1. NaLi₂TiBr₆ in P1, No. 1: r2SCAN+U+rVV10 V/N 24.9 Å³ per atom
2. BaPtO₃ in P6₃cm, No. 185: r2SCAN V/N 15.5 Å³ per atom